Compound; Case; Method; Remark; Quadrupole coupling C_Q of ¹⁷O [MHz]
InGaZnO4 with an amorphous structure; "O atom (bonded to 2 In and 2 Zn; 2.74 Å from the defect) at an O vacancy (charge 0; the missing O was bonded to 1 In and 2 Ga; nearest metals Ga at 1.6 Å, Ga at 1.8 Å, In at 2.3 Å, Zn at 2.9 Å and Zn at 3.0 Å)"; HSE06 on r2SCAN geometries; "such values missed their lab check; a learned potential made the glass"; -2.80